Simulation summary

crystal  symmetry  system  theory  result
orthorhombic PtSi  Pnma  (010) surface, 5.4 Å film  DFT-PBEsol  average nearest-neighbor distance 2.376 angstrom; slab thickness between the outermost nuclei 3.497 angstrom; minimum nearest-neighbour distance 2.359 angstrom
rock-salt PbSe (001)  Fm-3m  12.4 Å film  DFT (r2SCAN)  average nearest-neighbor distance 2.859 angstrom; slab thickness between the outermost nuclei 9.126 angstrom; minimum nearest-neighbour distance 2.849 angstrom
WMoS2Se2  Cm  sheet, 1 layer  PBE+D3(BJ)  average nearest-neighbor distance 2.445 angstrom; out-of-plane distance between the outermost atoms 3.458 angstrom; length of lattice vector a 3.219 angstrom; unit-cell edge length b 5.562 angstrom
Pd4S  P-421c  (100) surface, 7.7 Å film  DFT (r2SCAN)  average nearest-neighbor distance 2.285 angstrom; slab thickness between the outermost nuclei 6.731 angstrom; minimum nearest-neighbour distance 2.237 angstrom
1T-Se2Ti  -  sheet, 4 layers  PBE+D3(BJ)  average nearest-neighbor distance 2.542 angstrom; out-of-plane distance between the outermost atoms 20.86 angstrom; average interlayer distance d 5.909 angstrom
matlockite-type BaClF (100)  P4/nmm  10.9 Å film  DFT (r2SCAN)  average nearest-neighbor distance 2.770 angstrom; slab thickness between the outermost nuclei 8.860 angstrom; minimum nearest-neighbour distance 2.513 angstrom
NbP2Ta (010)  Cm  5.0 Å film  DFT-PBE  average nearest-neighbor distance 2.459 angstrom; slab thickness between the outermost nuclei 3.426 angstrom; minimum nearest-neighbour distance 2.376 angstrom
NiAs-type NiSe (10-10)  -  9.5 Å film  DFT (r2SCAN)  average nearest-neighbor distance 2.448 angstrom; slab thickness between the outermost nuclei 8.321 angstrom; minimum nearest-neighbour distance 2.437 angstrom
Mo2S3Te  Cm  sheet, 1 layer  PBE+D3(BJ)  average nearest-neighbor distance 2.451 angstrom; out-of-plane distance between the outermost atoms 3.506 angstrom; length of lattice vector a 3.237 angstrom; unit-cell edge length b 5.565 angstrom
MgZnF4  P-421m  (100) surface, 7.1 Å film  DFT-PBE  average nearest-neighbor distance 1.977 angstrom; slab thickness between the outermost nuclei 6.810 angstrom; minimum nearest-neighbour distance 1.938 angstrom
LiNbO3-type MgO3Si (11-20)  -  9.8 Å film  DFT-PBE  average nearest-neighbor distance 1.752 angstrom; slab thickness between the outermost nuclei 9.299 angstrom; minimum nearest-neighbour distance 1.614 angstrom
CdSSeSn  R3m  sheet, 4 layers  rev-vdW-DF2  average nearest-neighbor distance 2.620 angstrom; out-of-plane distance between the outermost atoms 28.72 angstrom; average interlayer distance d 7.914 angstrom
MoW2 (001)  I4/mmm  18.9 Å film  DFT-PBEsol  average nearest-neighbor distance 2.684 angstrom; slab thickness between the outermost nuclei 16.96 angstrom; minimum nearest-neighbour distance 2.615 angstrom
LaO3Y (11-20)  P3m1  5.7 Å film  DFT-PBE  average nearest-neighbor distance 2.199 angstrom; slab thickness between the outermost nuclei 4.383 angstrom; minimum nearest-neighbour distance 2.077 angstrom
2H-MoTe2  -  sheet, 2 layers  r2SCAN+rVV10  average nearest-neighbor distance 2.723 angstrom; out-of-plane distance between the outermost atoms 10.72 angstrom; average interlayer distance d 7.129 angstrom
TiPdGe  P-62m  (10-10) surface, 15.1 Å film  DFT-PBEsol  average nearest-neighbor distance 2.538 angstrom; slab thickness between the outermost nuclei 13.87 angstrom; minimum nearest-neighbour distance 2.416 angstrom
YInTeSe  R3m  (11-20) surface, 8.4 Å film  DFT-PBEsol  average nearest-neighbor distance 2.862 angstrom; slab thickness between the outermost nuclei 6.718 angstrom; minimum nearest-neighbour distance 2.697 angstrom
PbSnSe2  R-3m  (11-20) surface, 8.7 Å film  DFT-PBE  average nearest-neighbor distance 2.814 angstrom; slab thickness between the outermost nuclei 6.557 angstrom; minimum nearest-neighbour distance 2.782 angstrom
wurtzite InAs  P63mc  (10-10) surface, 14.9 Å film  DFT-PBEsol  average nearest-neighbor distance 2.609 angstrom; slab thickness between the outermost nuclei 12.99 angstrom; minimum nearest-neighbour distance 2.548 angstrom
zinc-blende AlP (110)  -  15.5 Å film  DFT-PBEsol  average nearest-neighbor distance 2.350 angstrom; slab thickness between the outermost nuclei 13.92 angstrom; minimum nearest-neighbour distance 2.321 angstrom
CN2Ta2W (010)  Amm2  17.5 Å film  DFT-PBEsol  average nearest-neighbor distance 2.169 angstrom; slab thickness between the outermost nuclei 15.91 angstrom; minimum nearest-neighbour distance 2.077 angstrom
berndtite (S2Sn)  P-3m1  sheet, 2 layers  PBE+D3(BJ)  average nearest-neighbor distance 2.584 angstrom; out-of-plane distance between the outermost atoms 8.787 angstrom; average interlayer distance d 5.823 angstrom
TaNbAsP  Imm2  (010) surface, 10.3 Å film  DFT-PBE  average nearest-neighbor distance 2.534 angstrom; slab thickness between the outermost nuclei 8.901 angstrom; minimum nearest-neighbour distance 2.478 angstrom
CuGeLa (11-20)  P63/mmc  8.6 Å film  DFT-PBEsol  average nearest-neighbor distance 2.610 angstrom; slab thickness between the outermost nuclei 6.442 angstrom; minimum nearest-neighbour distance 2.382 angstrom
Al4Co3Ru (110)  P4/mmm  10.1 Å film  DFT-PBEsol  average nearest-neighbor distance 2.441 angstrom; slab thickness between the outermost nuclei 8.316 angstrom; minimum nearest-neighbour distance 2.379 angstrom
O4RhRu (001)  P21/c  5.1 Å film  DFT-PBE  average nearest-neighbor distance 1.891 angstrom; slab thickness between the outermost nuclei 4.042 angstrom; minimum nearest-neighbour distance 1.830 angstrom
VNiF  R3m  (11-20) surface, 3.9 Å film  DFT-PBE  average nearest-neighbor distance 2.125 angstrom; slab thickness between the outermost nuclei 3.055 angstrom; minimum nearest-neighbour distance 1.974 angstrom
CuPt-ordered AsGa2Sb (11-20)  -  4.2 Å film  DFT-PBE  average nearest-neighbor distance 2.502 angstrom; slab thickness between the outermost nuclei 2.925 angstrom; minimum nearest-neighbour distance 2.448 angstrom
HfMoN2 (11-20)  P-6m2  7.3 Å film  DFT-PBEsol  average nearest-neighbor distance 2.099 angstrom; slab thickness between the outermost nuclei 6.006 angstrom; minimum nearest-neighbour distance 1.997 angstrom
Bi3Se4  R-3m  sheet, 2 layers  PBE+D3(BJ)  average nearest-neighbor distance 2.907 angstrom; out-of-plane distance between the outermost atoms 22.46 angstrom; average interlayer distance d 12.47 angstrom
InGa2Al2Sb5  R3m  (11-20) surface, 4.5 Å film  DFT-PBE  average nearest-neighbor distance 2.667 angstrom; slab thickness between the outermost nuclei 3.147 angstrom; minimum nearest-neighbour distance 2.643 angstrom
GeO2  -  (101) film, about 7 Å thick, with S for the outermost O  DFT-PBEsol  average nearest-neighbor distance 1.948 angstrom; out-of-plane distance between the outermost atoms 7.549 angstrom; nearest-neighbour distance from a substitution site to the rest of the slab 2.207 angstrom